First-principles data

| Formula | Space group | Case | Functional | Compression modulus [GPa] | lab value |
|---|---|---|---|---|---|
| Ti5Ta | P-62m | - | EAM (force field) | 109 | - |
| Pd2Ga | C2/m | - | hybrid DFT (HSE06) | 154 | - |
| ordered Cs0.5K1.5S | No. 115 | on the lattice of CsRb3S2 | DFT (r2SCAN) | 12 | - |
| Ir7Ni | No. 139 | - | SG4 | 372 | - |
| ZnCa3O | No. 221 | - | DFT (LDA) | 53 | - |
| Zr4C2PSe | P-6m2 | - | MACE-MPA-0 (machine-learned potential) | 159 | - |
| Lu2Si2O7 | C2/m | - | SevenNet-0 (machine-learned potential) | 148 | - |
| Al3Co2Fe7 | No. 8 | - | PET-OMat-S (machine-learned potential) | 144 | - |
| Lu4NO3 | No. 221 | on the lattice of Sc4NO3 | hybrid DFT (HSE06) | 350 | - |
| MgYAsO | No. 129 | - | MACE-MPA-0 (machine-learned potential) | 76 | - |
| AuSb3O6 | No. 10 | on the lattice of AuBi3O6 | DFT (PBEsol) | 69 | - |
| alpha-cobalt | No. 194 | - | SevenNet-0 (machine-learned potential) | 77 | bulk modulus 190.1 GPa (single crystal, from single-crystal elastic constants) |